Computed values

GeInLa3 (Fmmm), (110) slab, t_film = 11.6 Å | HSE06 hybrid DFT | electronic density of states near the Fermi level (within about 0.2 eV) 0.711 states/eV per atom
cubic double perovskite Ba2MoO6Y, La dopant on an Y site (LaY), site fraction 1/4 | DFT (PBEsol) | electronic density of states near the Fermi level (within about 0.4 eV) 0.359 states/eV per atom
Cd5SSe4 (I-4), (100) surface, 19.1 Å film | vdW-DF2 | conduction band minimum below the vacuum level 5.32 eV
PtTe (P4_2/mmc), (101) slab, t_film = 10.2 Å | PET-OMAD-S (machine-learned potential) | surface formation energy 0.65 J/m2
Au2Cu2SbSn (I4mm), (100) slab, t_film = 4.2 Å | PET-MAD-S 1.6 (machine-learned potential) | surface formation energy 0.71 J/m2
As5GaIn4 (I-4), (100) slab, t_film = 14.2 Å | r2SCAN meta-GGA | conduction band minimum below the vacuum level 3.79 eV
MgCd3STe3 (R3m) | SCAN+rVV10 (remark: doubtful: it includes the strain energy of another functional's geometry) | E_f -0.62 eV per atom
Al2Cu3Ni (P3m1) | r2SCAN meta-GGA | electronic density of states near the Fermi level (within about 0.4 eV) 0.497 states/eV per atom
Sr6ZrO8 (Fm-3m) | SOGGA11 | cell volume per atom 18.2 Å³/atom
BaRuCoO5 (C2/c), (110) surface, 10.4 Å film | DFT (PBEsol) (remark: doubtful) | net magnetic moment μ 0.20 μB per atom
InSbSe3 (P3m1), freestanding sheet, 2-layer | HSE06+D3 (remark: doubtful) | ionization energy 5.11 eV
Hg4MgSeTe4 (Imm2) | r2SCAN meta-GGA | cell volume per atom 33.7 Å³/atom
AgCuLaZn3 (P-6m2), neutral missing Zn atom (VZn), 36-atom supercell | r2SCAN meta-GGA | electronic density of states near the Fermi level (within about 0.4 eV) 0.488 states/eV per atom
Fe3Ni2Pd3Pt (Cm) | optB88-vdW | electronic density of states near the Fermi level (within about 0.4 eV) 0.902 states/eV per atom | spin polarization near EF -58.58 % | max. atomic spin moment ms 3.129 μB
LuScO3 (lutetium scandium oxide) (P6_3/mmc) | r2SCAN meta-GGA | cell volume per atom 13.2 Å³/atom
Ni2PdPt, (11-20) thin film, roughly 8 Å in thickness, outermost Pd sites occupied by Fe | r2SCAN meta-GGA | workfunction 4.39 eV
AlPS3Se (P1) | r²SCAN+D3(BJ)-ATM | computed maximum gap around the Fermi energy 2.434 eV | computed occupied-unoccupied gap 2.434 eV
YF3 (yttrium(III) fluoride) (Pm-3m) | HSE06@PBE | computed band gap 9.36 eV
C3GeSiSn (P1) | PET-OMat-S (machine-learned potential) | cell volume per atom 13.1 Å³/atom
Ta5VSn2 (P-4m2), Hf substituting for V, 1 in 4 | TM | electronic density of states near the Fermi level (within about 0.4 eV) 1.036 states/eV per atom
Ca2Al2O5 (Ima2) | DFT (PBEsol) (remark: doubtful) | harmonic average of the effective mass of holes over crystal directions 1.282 m_e
C3Nb3Ta2V (P3m1), neutral Nb on the Ta site (Nb_Ta) (site 2 of 2), 36-atom supercell | r2SCAN meta-GGA | electronic density of states near the Fermi level (within about 0.4 eV) 0.388 states/eV per atom
CO5Ti4 (P-1) | WC | electronic density of states near the Fermi level (within about 0.4 eV) 0.392 states/eV per atom
IrNb5Rh4 (P4/mmm), (101) slab, t_film = 5.6 Å | EV93 | workfunction 3.50 eV
RhScZn4 (F-43m), Nb dopant on a Sc site (NbSc), site fraction 1/4 | DFT (PBEsol) | total magnetic moment per cell 2 μB | max. atomic spin moment ms 1.046 μB
CdCsGdSe3 (Cmcm) | HSE06 hybrid DFT | computed maximum gap around the Fermi energy 2.878 eV | computed occupied-unoccupied gap 2.878 eV | max. atomic spin moment ms 7.032 μB [observed: band gap 2.54 eV (single crystal, (001) face)]
AuPd3Zn4 (P4/mmm), (110) slab, t_film = 8.2 Å | DFT (PBEsol) | workfunction 4.71 eV
Mg2Sb3Sr2 (P-1), neutral missing Sb atom (VSb) (3-fold site), 28-atom cell, chemical potentials of the pure elements | r²SCAN+rVV10 (remark: doubtful: it includes the strain energy of another functional's geometry) | formation energy 3.18 eV
Mo4S2Se3Te3 (P1), neutral Mo vacancy (next to 2 S, 1 Se and 3 Te), 24-atom cell | r²SCAN+rVV10 | average displacement of first-nearest-neighbor atoms away from the defect site 0.034 angstrom | maximum displacement of a host atom from its unrelaxed position 0.436 angstrom
monoclinic niobium(IV) telluride | HSE06 hybrid DFT | electronic density of states near the Fermi level (within about 0.4 eV) 0.341 states/eV per atom
Sn4GeTe5 (I4), (100) surface, 9.8 Å film | DFT (PBEsol) | conduction band minimum below the vacuum level 3.83 eV
As4Ca3In2 (C2/m) | PET-OMat-S (machine-learned potential) | Debye temperature derived from elastic moduli 242.4 K